{"compound": "Si(100)-(2×1) with H-saturated dimers (1 H on each dimer Si)", "system": "one impact of a neutral 15 eV Ar atom, normal incidence, aimed 0.1 Å from the middle of the widest gap between the top atoms, path passing 1.91 Å from Si 1.2 Å below the top and 0.15 Å from Si 2.5 Å below the top, slab at 0 K", "method": "r2SCAN molecular dynamics", "remark": "not checked against measurements; one trajectory, not a mean", "kinetic energy of the reflected Ar [eV]": 0.76, "share of its energy that the reflected Ar keeps [%]": 5.1, "exit angle of the reflected Ar (from the normal) [degrees]": 12, "scattering angle of the reflected Ar (from its incident direction) [degrees]": 168}